sublimation 1/2 In2(C7H8NO)2(Me)4(s) → InC9H14NO(g) (C7H8NO has SMILES CC([O-])c1ccccn1), molecular crystal, space group P2/c, 2 formula units per primitive cell, hypothetical packing copied from the Ga analogue by PBE0-D4//rev-vdW-DF2 (remark: the same calculation in rev-vdW-DF2 missed its lab check on differences between like compounds) → static-lattice sublimation energy 144.8 kJ/mol, molar enthalpy of sublimation at T = 298 K, taken as the electronic sublimation energy minus 2RT 139.8 kJ/mol
vaporization of 1/2 W2Br8S2(s) as WBr4S(g), molecular crystal, space group P21/c, 2 formula units per primitive cell by PBE0-D4//rev-vdW-DF2 (remark: the same calculation in rev-vdW-DF2 missed its lab check on differences between like compounds) → static-lattice sublimation energy 112.6 kJ/mol, latent heat of sublimation at 298 K 107.7 kJ/mol
solid Ru(C14H24OSi2)(CO)3 (C14H24OSi2 has SMILES C[Si](C)(C)C1=C2CCCC2=C([Si](C)(C)C)C1=O), molecular crystal, space group P212121, 4 formula units per primitive cell by PBE0-D4//rev-vdW-DF2 (remark: the same calculation in rev-vdW-DF2 missed its lab check on differences between like compounds) → static-lattice sublimation energy 109.4 kJ/mol, molar enthalpy of sublimation at T = 298 K, taken as the electronic sublimation energy minus 2RT 104.5 kJ/mol, DFT-D4 dispersion term in the electronic sublimation energy 116.7 kJ/mol
solid Ru(C5H4I)(C5H5) (C5H4I has SMILES Ic1cc[cH-]c1), molecular crystal, space group Pc, 4 formula units per primitive cell, hypothetical packing copied from the Fe analogue by rev-vdW-DF2 (remark: this method missed its lab check on differences between like compounds; this functional's sublimation energies depend on the pseudopotentials) → static-lattice sublimation energy 99.3 kJ/mol, molar enthalpy of sublimation at T = 298 K, taken as the electronic sublimation energy minus 2RT 94.3 kJ/mol, energy cost of breaking up the lattice into free molecules without geometry relaxation 100.4 kJ/mol, conformational energy change from the in-crystal to the relaxed gas-phase geometry -1.1 kJ/mol